First-principles data

With optB88-vdW//rev-vdW-DF2, we obtain for the reaction Ru(Me-amd)2(CO)2* → Ru(CH3NC(CH3)NCH2)(Me-amd)(CO)2* + H* on Ru(10-15) precovered with 5.9 CO per nm² (1.69 nm² cell, Me-amd: N,N'-dimethylacetamidinate) (remark: the same calculation in rev-vdW-DF2 missed its lab check on clean surfaces' barriers) a reaction barrier measured from the adsorbed reactant of 0.86 eV.